Computed values

compound	space group	case	expt.	theory	remark	net spin moment [μB per atom]
cubic Co1 Cu1 Ir1 W1	F4̄3m	at 2 GPa	-	r2SCAN-L	-	0.28
cubic Fe	Fm3̄m	-	Fe (bcc ferrite (α)): saturation moment per atom 2.22 μB	PBEsol+SOC	-	0.43
orthorhombic Co3 Mn3 Ni2	Immm	-	-	HSE06	doubtful: the cell isn't fully relaxed	2.27
cubic Ba2 Bi1 O6 Ru1	Fm3̄m	-	-	MVS	not the ground state	0.30
rhombohedral Li2 O3 Re1	R3̄c	-	-	N12	not the ground state	0.12
scheelite GdAsO₄	-	on the lattice of GdTaO4	-	HSE06	-	1.17
tetragonal Al2 Ba1 Mn2	I4/mmm	-	-	HSE12	-	0.00
hexagonal Al1 Ni3 U2	P6₃/mmc	-	-	r2SCAN	-	0.55